DFT results

Electron transport in indium monosulfide (Pnnm) was studied in PBEsol on HSE06 bands, where its 300 K drift mobility equals 100 cm² V⁻¹ s⁻¹, its weighted mobility (T = 300 K) equals 55 cm² V⁻¹ s⁻¹, its D(300 K) equals 2.6 cm²/s, its momentum relaxation time at 300 K equals 22 fs, its acoustic phonon contribution to resistivity (to the nearest 5%) equals 10 and its transport effective mass at 300 K equals 0.38 m_e.
SmOF (R-3m) was studied in r2SCAN, where its formation energy per atom equals -4.2 eV per atom.
Rb2MgFeH6 (P-3m1) (at 300 K) was studied in r2SCAN, where its median group velocity vg of the heat carriers in the direction of maximum thermal conductivity equals 7.1 km/s and its median relaxation time of heat-carrying phonons along the highest-κ direction equals 3.2 ps.
Within r2SCAN + SOC, holes in ilmenite-type TlSbO3 is found to have a thermopower S with 1e+18 carriers/cm³ at 900 K of 647 uV/K, a thermopower S with 1e+19 carriers/cm³ at 900 K of 450 uV/K, a thermopower S with 1e+20 carriers/cm³ at 900 K of 262 uV/K and a thermopower S with 1e+21 carriers/cm³ at 900 K of 128 uV/K.